Computed values

With DFT-LDA, we obtain for a Cr-on-Pd substitution in B2 PdIn (on 1 of 16 sublattice sites) (remark: doubtful) a net spin magnetization integrated over the cell of 3.102 Bohr magnetons.

With WC, we obtain for a Ga-on-Zn substitution in ZnAl2Te4 (space group #111) (on 1 of 4 sublattice sites) (remark: doubtful) a net spin magnetization integrated over the cell of 0.006 Bohr magnetons and a maximum site-projected spin moment of 0.001 Bohr magnetons.